{"formula": "[MoF4(OH)(H2O)]⁻(aq)", "case": "octahedral triplet, two unpaired electrons", "xc": "ωB97M-V/SMD//B3LYP-D4 with no outer waters", "lowest Mo–F Wiberg bond index": 0.51, "highest Wiberg bond index (WBI) between Mo and F": 0.57, "WBI of the Mo–O(hydroxide) bond": 0.82, "WBI for the Mo–O_water bond": 0.29}